First-principles data

Q: What does AM05+SOC give for PbGe$_7$ (P3m1) (uniaxial [0001] strain of +1%)?
A: The density of states within about 0.2 eV of the Fermi level is 0.153 states/eV per atom.

Q: What does r2SCAN+D3(BJ) give for Zr$_2$Se$_3$Te (P3m1)?
A: The volume is 27.0 Å³ per atom.